Calculated properties

When a (100)-oriented surface of Si5Sn2 (space group C2/m, monoclinic) (16.4 Å film, hydrogen-capped) is calculated with PET-MAD-S 1.6 (machine-learned potential), the surface energy γ relative to the bulk crystal and gas-phase H2 is 0.472 J/m2.
When a (010)-oriented surface of Ge5Sn (space group P2_1/m, monoclinic) (8.2 Å film, hydrogen-capped) is calculated with LDA (remark: doubtful: it includes the strain energy of another functional's geometry), the surface energy γ relative to the bulk crystal and gas-phase H2 is 0.305 J/m2.
When a (100)-oriented surface of GeSi4Sn (space group I-4m2, tetragonal) (4.0 Å film, hydrogen-capped) is calculated with optPBE-vdW (remark: doubtful: it includes the strain energy of another functional's geometry), the surface energy γ relative to the bulk crystal and gas-phase H2 is 0.284 J/m2.
When a (101)-oriented surface of germanium (space group P4_2/mnm, tetragonal) (9.7 Å film, hydrogen-capped) is calculated with PBEsol, the surface energy γ relative to the bulk crystal and gas-phase H2 is 0.263 J/m2.
We ran r²SCAN on a (010)-oriented surface of elemental silicon (space group P2_1/m, monoclinic) (5.8 Å film, hydrogen-capped) and found that its surface energy γ relative to the bulk crystal and gas-phase H2 is 0.099 J/m2.
We ran r2SCAN+rVV10 on a (311)-oriented surface of alpha-elemental tin (5.9 Å film, hydrogen-capped) (remark: doubtful: it includes the strain energy of another functional's geometry) and found that its surface energy γ relative to the bulk crystal and gas-phase H2 is 0.670 J/m2.
When a (100)-oriented surface of CGe4Sn (space group I-4m2, tetragonal) (5.7 Å film, hydrogen-capped) is calculated with r2SCAN+SOC (remark: doubtful: it includes the strain energy of another functional's geometry), the surface energy γ relative to the bulk crystal and gas-phase H2 is -0.147 J/m2.
We ran SevenNet-0 (machine-learned potential) on a (001)-oriented surface of ordered Si0.5Sn0.5 (space group Fmmm, orthorhombic) (11.0 Å film, hydrogen-capped) and found that its surface energy γ relative to the bulk crystal and gas-phase H2 is 0.893 J/m2.